Simulation summary

Calculations on Pb2ZnO3 (Immm) with BEEF-vdW (remark: without LO-TO splitting) yield a maximum zone-center phonon frequency (no LO-TO splitting) of 478 cm^-1.